First-principles data

When the reaction (CH3)3CN* → CH3C(CH2)(CH3)N* + H* on Mo(321) is calculated with optB88-vdW//rev-vdW-DF2 (remark: the same calculation in rev-vdW-DF2 missed its lab check), the barrier height from the adsorbed reactant to the transition state is 0.88 eV.

We ran rev-vdW-DF2 on the reaction Rh(acac)3* → Rh(CH3C(O)CHC(CH2)O)(acac)2* + H* on Rh(111) precovered with 3.8 CO per nm² (1.57 nm² cell, acac: acetylacetonate) (remark: this method missed its lab check on clean surfaces' barriers; the barrier may be too high, as the path starts above the reactants' lowest state) and found that its barrier height from the adsorbed reactant to the transition state is 0.41 eV and its transition-state energy relative to that on the clean surface, both referenced to the gas phase is -0.51 eV.

We ran optB88-vdW//rev-vdW-DF2 on the formation of Al(N(CH3)3)* and H* from AlH(N(CH3)3)* on the (111) face of copper (remark: the same calculation in rev-vdW-DF2 missed its lab check) and found that its barrier height from the adsorbed reactant to the transition state is 0.39 eV.

When the reaction Ru(CH2CHCHCH2)(PhEt)* → Ru(CH2CHCHCH2)* + PhEt* on Ru(0001) precovered with 3.8 NH per nm² (1.59 nm² cell, PhEt: ethylbenzene) is calculated with optB88-vdW//rev-vdW-DF2 (remark: the same calculation in rev-vdW-DF2 missed its lab check on clean surfaces' barriers; the top lies below the separated reactants or products), the barrier height from the adsorbed reactant to the transition state is -0.03 eV and the transition-state energy relative to the gas-phase reactant is -2.06 eV.

When the reaction SiIOCH(CH3)2* → CH3CH(CH3)O* + SiI* on Si-terminated C54-TiSi2(111) is calculated with rev-vdW-DF2 (remark: this method missed its lab check), the barrier height from the adsorbed reactant to the transition state is 0.63 eV.

When SiH4* → SiH3* + H* on F-precovered, Si-terminated tetragonal MoSi2(112) (14.5 F/nm²) (slab cell with a surface area of 1.24 nm²) is calculated with r2SCAN+rVV10//rev-vdW-DF2 (remark: the same calculation in rev-vdW-DF2 missed its lab check on clean surfaces' barriers; the surface itself rearranges; the layer has a lower arrangement that the search missed; the barrier may be too high, as the path starts above the reactants' lowest state; the saddle has no imaginary mode on a rigid slab; the layer rearranges into a higher form than its reference, and a lower one may exist; may include a further rebuilding of the surface), the barrier height from the adsorbed reactant to the transition state is 1.13 eV.

When the decomposition of surface-bound SiC to surface-bound carbon and silicon atoms on aluminum/nickel-terminated NiAl(110) is calculated with rev-vdW-DF2 (remark: this method missed its lab check), the barrier height from the adsorbed reactant to the transition state is 0.76 eV.

When the reaction SiH2N(C(CH3)(NCH3))(CH3)* → Me-amd* + SiH2* on Ir(111) (Me-amd: N,N'-dimethylacetamidinate) is calculated with r2SCAN+rVV10//rev-vdW-DF2 (remark: the same calculation in rev-vdW-DF2 missed its lab check), the barrier height from the adsorbed reactant to the transition state is 0.98 eV.

When the reaction AlHCl* → AlCl* + H* on Al/Sc-terminated Al3Sc(111) is calculated with rev-vdW-DF2 (remark: this method missed its lab check), the barrier height from the adsorbed reactant to the transition state is 0.42 eV.

We ran optB88-vdW//rev-vdW-DF2 on AlH2(N(CH3)2)* → AlH(N(CH3)2)* + H* on W(110) (remark: the same calculation in rev-vdW-DF2 missed its lab check) and found that its barrier height from the adsorbed reactant to the transition state is 0.06 eV and its transition-state energy relative to the gas-phase reactant is -3.24 eV.

When the reaction CH3NCH2* → CH2NCH2* + H* on Mo/N-terminated β-Mo2N(001) is calculated with RPBE//rev-vdW-DF2, the barrier height from the adsorbed reactant to the transition state is 0.77 eV and the transition-state energy relative to the gas-phase reactant is -0.51 eV.

When the surface reaction TiCl2* → TiCl* + Cl* on the Al-terminated γ-TiAl(110) surface is calculated with r2SCAN+rVV10//rev-vdW-DF2 (remark: the same calculation in rev-vdW-DF2 missed its lab check; the energy of spin polarization is rev-vdW-DF2's; the slab's lower magnetic state isn't used), the barrier height from the adsorbed reactant to the transition state is 1.02 eV.

We ran optB88-vdW//rev-vdW-DF2 on the reaction CCC* → C2* + C* on Si-terminated IrSi(011) (axes b < a < c) (remark: the same calculation in rev-vdW-DF2 missed its lab check) and found that its barrier height from the adsorbed reactant to the transition state is 1.65 eV.

We ran RPBE//rev-vdW-DF2 on the reaction Al(Me-amd)(CH3)* → Al(Me-amd)* + CH3* on Ni(111) (Me-amd: N,N'-dimethylacetamidinate) (remark: the top lies below the separated reactants or products) and found that its barrier height from the adsorbed reactant to the transition state is -0.31 eV.

We ran r2SCAN+rVV10//rev-vdW-DF2 on the splitting of adsorbed HfCl3 into adsorbed HfCl2 and one chlorine adatom on the silicon-terminated (210) face of HfSi (axis lengths b < c < a) (remark: the same calculation in rev-vdW-DF2 missed its lab check) and found that its barrier height from the adsorbed reactant to the transition state is 0.95 eV.

When the reaction CoCp(CO)2* → CoCp(CO)* + CO* on Co(0001) is calculated with r2SCAN+rVV10//rev-vdW-DF2 (remark: the same calculation in rev-vdW-DF2 missed its lab check; its magnetic state may differ from rev-vdW-DF2's), the barrier height from the adsorbed reactant to the transition state is 0.21 eV and the transition-state energy relative to the gas-phase reactant is -2.49 eV.

We ran rev-vdW-DF2 on Al–Cl bond cleavage in Al(CH3CH(CH2)CH3)2Cl* to give Al(CH3CH(CH2)CH3)2* and Cl* on the Al-terminated (110) surface of Al3Ti (remark: this method missed its lab check) and found that its barrier height from the adsorbed reactant to the transition state is 0.35 eV and its transition-state energy relative to the gas-phase reactant is -1.12 eV.

We ran rev-vdW-DF2 on the reaction SiHF3* → SiF3* + H* on Si-terminated CoSi2(111) (remark: this method missed its lab check; DFT didn't follow the whole path) and found that its barrier height from the adsorbed reactant to the transition state is 0.53 eV and its transition-state energy relative to the gas-phase reactant is 0.32 eV.

We ran rev-vdW-DF2 on NH_ads → H_ads + N_ads on Mo3Si(110), Si-terminated (remark: this method missed its lab check) and found that its barrier height from the adsorbed reactant to the transition state is 1.43 eV.

When the fragmentation of adsorbed W(CO)5 into W(CO)4 and CO adspecies on Si-terminated t-WSi2(112) is calculated with rev-vdW-DF2 (remark: this method missed its lab check), the barrier height from the adsorbed reactant to the transition state is 0.65 eV.

When the reaction Al(Cp)* → Al* + (Cp)* on Al/Co-terminated CoAl(110) is calculated with optB88-vdW//rev-vdW-DF2 (remark: the same calculation in rev-vdW-DF2 missed its lab check), the barrier height from the adsorbed reactant to the transition state is 1.02 eV and the transition-state energy relative to the gas-phase reactant is -1.92 eV.

When splitting of Al(CH3)3* into Al(CH3)2* + CH3* on the mixed aluminum/rhodium-terminated RhAl(110) surface is calculated with RPBE//rev-vdW-DF2, the barrier height from the adsorbed reactant to the transition state is 0.02 eV and the transition-state energy relative to the gas-phase reactant is -0.40 eV.

When SiF2I* ⟶ SiFI* + F* at the Si-terminated (011) facet of RhSi (MnP structure type, lattice constants b < a < c) is calculated with rev-vdW-DF2 (remark: this method missed its lab check), the barrier height from the adsorbed reactant to the transition state is 0.23 eV.

We ran optB88-vdW//rev-vdW-DF2 on the reaction Ni(EtCp)* → Ni(cyclo[C(CHCH3)CHCHCHCH])* + H* on Ni/Si-terminated NiSi(111) (remark: the same calculation in rev-vdW-DF2 missed its lab check; the barrier may be too low, as DFT didn't follow the whole path) and found that its barrier height from the adsorbed reactant to the transition state is 0.70 eV.